Computed values

DFT-LDA predicts that hexagonal TiK2H6 (#189) has a harmonic mean of the directional hole effective masses of 2.892 mₑ. DFT-LDA predicts that monoclinic SrGe2Br5Cl (#8) has a harmonic mean of the directional hole effective masses of 1.485 mₑ. r2SCAN meta-GGA predicts that Au2CdGeSeSTe2 (Cm) (remark: doubtful: the gap is so narrow that the bands may be inverted) has a harmonic mean of the directional hole effective masses of 0.364 mₑ. GGA-PBEsol predicts that orthorhombic RbKCl2F2 (#63) (remark: doubtful) has a harmonic mean of the directional hole effective masses of 3.195 mₑ. r2SCAN meta-GGA gives tetragonal BeCsP (#129) a harmonic mean of the directional hole effective masses of 0.318 mₑ. PBEsol+D3 gives CsRb2Au3Bi2 (R-3m) a harmonic mean of the directional hole effective masses of 0.361 mₑ. GGA-PBEsol gives BaSrSnO4 (Cmcm) (remark: doubtful) a harmonic mean of the directional hole effective masses of 1.393 mₑ. vdW-DF-cx predicts that trigonal ZrP2O6F2 (#164) (remark: doubtful) has a harmonic mean of the directional hole effective masses of 2.041 mₑ. GGA-PBEsol predicts that Ga5P4As (R3m) has a harmonic mean of the directional hole effective masses of 0.197 mₑ. HISS gives monoclinic Bi3Sr6IBr2 (#12) a harmonic mean of the directional hole effective masses of 0.420 mₑ, a G_H of 12.32 GPa, a Young's modulus E in the Hill approximation of 31.21 GPa, a Γ-point frequency of the computational cell's topmost phonon branch of 136.4 1/cm, a mixing energy relative to Sr2BiI and Sr2BiBr in the R-3m structure of 4.142 meV atom⁻¹ and a Poisson's ratio (Hill) of 0.267. HSE06 hybrid DFT predicts that orthorhombic RuSbAs (#31) (remark: doubtful) has a harmonic mean of the directional hole effective masses of 0.435 mₑ. r2SCAN meta-GGA gives monoclinic Zn3PbTeSe3 (#6) a harmonic mean of the directional hole effective masses of 0.726 mₑ. MS1 predicts that rhombohedral KClF2 (#166) (remark: doubtful) has a harmonic mean of the directional hole effective masses of 3.752 mₑ. GLLB-SC gives cubic ordered Mg0.75Zn0.25Se (#215) a harmonic mean of the directional hole effective masses of 0.531 mₑ. GGA-PBEsol predicts that monoclinic Al2GaInSb4 (#8) has a harmonic mean of the directional hole effective masses of 0.089 mₑ, a G_H of 27.06 GPa, a Young's modulus E in the Hill approximation of 68.81 GPa, a Poisson's ratio (Hill) of 0.271 and a Vickers hardness predicted by an empirical model of 4.087 GPa. SCAN+rVV10 predicts that CsSiH3 (P21/m) has a harmonic mean of the directional hole effective masses of 1.087 mₑ. optB86b-vdW gives monoclinic Nb3LiO8 (#8) (remark: doubtful) a harmonic mean of the directional hole effective masses of 4.150 mₑ. r2SCAN meta-GGA predicts that tetragonal AlZn2AgTe4 (#121) has a harmonic mean of the directional hole effective masses of 0.294 mₑ. DFT-LDA predicts that orthorhombic CdLi2Cl2Br2 (#65) (remark: doubtful) has a harmonic mean of the directional hole effective masses of 0.741 mₑ. rVV10 predicts that tetragonal SnMgGe2O4 (#107) (remark: doubtful) has a harmonic mean of the directional hole effective masses of 1.918 mₑ. r2SCAN meta-GGA predicts that orthorhombic PdTl2Cl3Br (#38) has a harmonic mean of the directional hole effective masses of 0.589 mₑ. r2SCAN+rVV10 gives trigonal AlPGeS (#156) a harmonic mean of the directional hole effective masses of 0.453 mₑ. optB88-vdW gives trigonal ZrSi4C5 (#156) a harmonic mean of the directional hole effective masses of 0.539 mₑ. OFR2 gives trigonal Al2Ga3InP6 (#156) a harmonic mean of the directional hole effective masses of 0.369 mₑ. GGA-PBEsol gives trigonal Cu2GaScO4 (#164) (1 + 1 superlattice) (remark: doubtful) a harmonic mean of the directional hole effective masses of 1.372 mₑ. PBEsol+D3 gives monoclinic Sr4O3F2 (#12) (remark: doubtful) a harmonic mean of the directional hole effective masses of 2.027 mₑ. r2SCAN+D4 predicts that KMg4Sb3 (R-3m) has a harmonic mean of the directional hole effective masses of 0.313 mₑ. MVS predicts that tetragonal PbSn4Te5 (#79) has a harmonic mean of the directional hole effective masses of 0.035 mₑ. r2SCAN meta-GGA predicts that trigonal ordered Cd0.875Hg0.125Se (#156) has a harmonic mean of the directional hole effective masses of 0.262 mₑ. HSE06 hybrid DFT gives orthorhombic Au2Sr2AsPO8 (#38) a harmonic mean of the directional hole effective masses of 1.163 mₑ, a G_H of 31.15 GPa, a Young's modulus E in the Hill approximation of 83.82 GPa, a Γ-point frequency of the computational cell's topmost phonon branch of 1021 1/cm, a Poisson's ratio (Hill) of 0.345 and a v_L (polycrystal) of 4.533 km s⁻¹. DFT-LDA predicts that monoclinic TiGa2Al2O8 (#12) (remark: doubtful) has a harmonic mean of the directional hole effective masses of 3.380 mₑ. SCAN+rVV10 gives tetragonal AlLiSiO4 (#82) (remark: doubtful) a harmonic mean of the directional hole effective masses of 5.354 mₑ.